DFT results

GGA-PBEsol run on rhombohedral AuPd (R-3m), +2.4% (0001) biaxial strain, out-of-plane dimension fixed (remark: without LO-TO splitting) finished: maximum zone-center phonon frequency (no LO-TO splitting) = 183 cm-1
MACE-MPA-0 (machine-learned potential) run on Ta5WN3 (Cm) (remark: without LO-TO splitting) finished: maximum zone-center phonon frequency (no LO-TO splitting) = 543 cm-1
PET-OMat-S (machine-learned potential) run on trigonal NiCo8Ru (P3m1) (remark: without LO-TO splitting) finished: maximum zone-center phonon frequency (no LO-TO splitting) = 279 cm-1
GGA-PBE run on cubic Al2RhLi (Fm-3m), under biaxial strain of +2% in the (001) plane (remark: without LO-TO splitting) finished: maximum zone-center phonon frequency (no LO-TO splitting) = 438 cm-1
PET-MAD-S 1.6 (machine-learned potential) run on monoclinic ZnCdMg2Se4 (Pm), uniaxial [100] strain of -1% (remark: without LO-TO splitting) finished: maximum zone-center phonon frequency (no LO-TO splitting) = 297 cm-1
GGA-PBEsol run on rhombohedral Al2PSb (R3m), at 2 gigapascals (remark: without LO-TO splitting) finished: maximum zone-center phonon frequency (no LO-TO splitting) = 428 cm-1
GGA-PBE run on orthorhombic LiNa5S6 (Amm2) (remark: without LO-TO splitting) finished: maximum zone-center phonon frequency (no LO-TO splitting) = 453 cm-1
PET-OMat-S (machine-learned potential) run on orthorhombic ZrHf3O8 (C222) (remark: without LO-TO splitting) finished: maximum zone-center phonon frequency (no LO-TO splitting) = 785 cm-1
SevenNet-l3i5 (machine-learned potential) run on Ba3ZrHf2O9 (P4/mmm) (remark: without LO-TO splitting) finished: maximum zone-center phonon frequency (no LO-TO splitting) = 697 cm-1
AM05 run on hexagonal beryllium (P6_3/mmc) (remark: doubtful; without LO-TO splitting) finished: maximum zone-center phonon frequency (no LO-TO splitting) = 809 cm-1
MACE-MPA-0+D3(BJ) (machine-learned potential) run on Cd3H4O5 (P-3m1) (remark: without LO-TO splitting) finished: maximum zone-center phonon frequency (no LO-TO splitting) = 3727 cm-1
MACE-MPA-0 (machine-learned potential) run on tetragonal gold(I) chloride (I4_1/amd) (remark: without LO-TO splitting) finished: maximum zone-center phonon frequency (no LO-TO splitting) = 339 cm-1